DFT results

r²SCAN run on monoclinic F4KRh (P21/c, monoclinic) finished: E_hull = 6 meV atom⁻¹, cohesive energy E_c = 3.90 eV atom⁻¹, density ρ = 4.26 g/cm^3